First-principles data

- RhCoAl2 (space group Fm-3m), (110) surface, 4.1 Å film: WC N(E) within ~0.2 eV of E<sub>F</sub> 0.804 states/eV per atom
- Ir<sub>3</sub>Hf<sub>2</sub>Mg (space group #123): DFT (PBEsol) (remark: doubtful) N(E) within ~0.2 eV of E<sub>F</sub> 0.457 states/eV per atom
- Sr2Pd2Ag (space group P4/mbm): TM (remark: doubtful) N(E) within ~0.2 eV of E<sub>F</sub> 0.505 states/eV per atom
- BiWSc<sub>2</sub>O<sub>8</sub>(010) (space group #65), t<sub>film</sub> = 3.4 Å: DFT (PBEsol) N(E) within ~0.2 eV of E<sub>F</sub> 0.085 states/eV per atom